Computed values

matlockite-type BaClF, (100) surface, film 4.4 angstroms in thickness by PBEsol => ionization potential 7.26 eV
Ag₂Cl₆Zr (space group No. 148), (0001) surface, film 11.7 angstroms in thickness by HSE06 => ionization potential 8.06 eV
CdPb₃SeTe₃ (space group No. 38), (010) surface, film 17.6 angstroms in thickness by PBEsol => ionization potential 4.62 eV
AlBiCa₂O₆ (space group No. 14), (010) surface, film 11.1 angstroms in thickness by r²SCAN => ionization potential 6.11 eV
S₂Sb₂Te (space group No. 160), freestanding sheet, 1L by r2SCAN+D3(BJ) (remark: doubtful) => ionization potential 5.09 eV
tetragonal TlS (space group I4/mcm), (100) surface, 11.5 Å film by r2SCAN+rVV10 => ionization potential 5.91 eV
YAgSSe (space group R-3m), (10-11) surface, 11.2 Å film by PBEsol => ionization potential 5.22 eV
AlGa₂InO₆ (space group No. 15), (001) surface, film 10.4 angstroms in thickness by r²SCAN => ionization potential 6.89 eV
Nb2Te3 (space group P21/m), (010) surface, 5.4 Å film by r²SCAN => ionization potential 4.89 eV
BaO₆Ta₂ (space group No. 12), (010) surface, film 7.8 angstroms in thickness by r²SCAN => ionization potential 6.41 eV
AsBiIn₂ (space group No. 122), (110) surface, film 6.9 angstroms in thickness by PBEsol => ionization potential 4.48 eV
Bi₂IInS₄ (space group No. 12), (010) surface, film 7.9 angstroms in thickness by r²SCAN => ionization potential 6.37 eV
TeZn (space group No. 136), (100) surface, film 11.1 angstroms in thickness by r2SCAN+SOC => ionization potential 5.36 eV [measured: TeZn (phase not stated): ionisation energy = 5.76 eV (photothreshold)]
Ga₂O₃ (space group No. 60), (100) surface, film 14.7 angstroms in thickness by r²SCAN => ionization potential 6.83 eV
Al₃As₅B₂ (space group No. 160), (112̄0) surface, film 3.7 angstroms in thickness by PBEsol => ionization potential 5.41 eV
Al₆AsSb₅ (space group No. 5), (100) surface, film 12.9 angstroms in thickness by TPSS => ionization potential 4.95 eV